{"formula": "zirconium titanium niobium nitride (Zr₂Ti₂NbN₅)", "sg": "C2/m, monoclinic", "case": "(100) slab, 18.2 Å film", "xc": "PW91", "remark": "doubtful: it includes the strain energy of another functional's geometry", "γ_surf [J m-2]": 2.64}
{"formula": "face-centered cubic platinum", "case": "(111) slab, 6.8 Å film", "xc": "DFT-PBEsol", "mean nearest-neighbour distance [Å]": 2.769, "slab thickness between the outermost nuclei [Å]": 4.549, "shortest interatomic distance [Å]": 2.769}
{"formula": "ZnH₂SeO₅", "sg": "C2/c, monoclinic", "xc": "MACE-MPA-0 (machine-learned potential)", "heat of formation [eV per atom]": -1.14, "experiment": "formation enthalpy -993 kJ/mol"}
{"formula": "TiMoC", "sg": "I-4m2", "case": "(100) surface, 4.2 Å film", "xc": "DFT (r2SCAN)", "mean nearest-neighbour distance [Å]": 2.052, "slab thickness between the outermost nuclei [Å]": 2.605, "shortest interatomic distance [Å]": 2.000}
{"formula": "SnSi₂GeO₈", "sg": "C2, monoclinic", "xc": "DFT (r2SCAN)", "heat of formation [eV per atom]": -2.29}
{"formula": "Ni-Al compound Ni₃Al₄", "sg": "C2/m, monoclinic", "case": "(001) slab, 13.7 Å film", "xc": "DFT-PBEsol", "electron work function [eV]": 4.46}
{"formula": "tungsten molybdenum nitride (WMo₂N₃)", "sg": "P6̄m2, hexagonal", "case": "(112̄0) slab, 7.1 Å film", "xc": "PET-MAD-S 1.6 (machine-learned potential)", "γ_surf [J m-2]": 2.16}
{"formula": "NaBiSSe", "sg": "R3m, rhombohedral", "case": "(112̄0) slab, 8.3 Å film", "xc": "SevenNet-0 (machine-learned potential)", "γ_surf [J m-2]": 0.30}
{"formula": "BiInSb₂Te₆", "sg": "Cm, monoclinic", "case": "2D slab, 1 layer", "xc": "DFT (LDA)", "remark": "doubtful", "ionization potential (IP) [eV]": 5.30}
{"formula": "PbAs₂O₆", "sg": "P3̄1m, trigonal", "xc": "DFT (r2SCAN)", "polycrystalline shear modulus in the Voigt-Reuss-Hill approximation [GPa]": 62.66, "Hill Young's modulus E_H [GPa]": 162.2, "elastic modulus C11 [GPa]": 291.9, "elastic modulus C12 [GPa]": 117.8, "elastic modulus C13 [GPa]": 69.00, "elastic modulus C33 [GPa]": 159.4}
{"formula": "InGa2As2Sb", "sg": "P3m1", "xc": "DFT-PBE", "polycrystalline shear modulus in the Voigt-Reuss-Hill approximation [GPa]": 28.18, "Hill Young's modulus E_H [GPa]": 70.73, "elastic modulus C11 [GPa]": 87.64, "elastic modulus C12 [GPa]": 28.05, "elastic modulus C13 [GPa]": 24.59, "elastic modulus C33 [GPa]": 104.3}
{"formula": "alpha-germanium monotelluride", "case": "(112̄0) slab, 10.4 Å film", "xc": "MACE-MPA-0 (machine-learned potential)", "γ_surf [J m-2]": 0.31}
{"formula": "wurtzite zinc(II) sulfide", "case": "neutral vacancy on the S sublattice, 36-atom cell, Zn-rich", "xc": "DFT-PBE", "formation enthalpy [eV]": 1.99}
{"formula": "cadmium zinc sulfide (Cd₂ZnS₃)", "sg": "Imm2, orthorhombic", "case": "neutral Cd-on-Zn antisite, 30-atom cell, from the pure elements", "xc": "DFT-PBE", "formation enthalpy [eV]": 0.33}
{"formula": "Pb₂SnS₂Se", "sg": "P3m1, trigonal", "case": "(112̄0) slab, 6.4 Å film", "xc": "SevenNet-0 (machine-learned potential)", "γ_surf [J m-2]": 0.31}
{"formula": "yttrium scandium indium nitride (YSc₂In₂N₅)", "sg": "Immm, orthorhombic", "case": "(010) slab, 9.3 Å film", "xc": "DFT-PBEsol", "γ_surf [J m-2]": 1.02}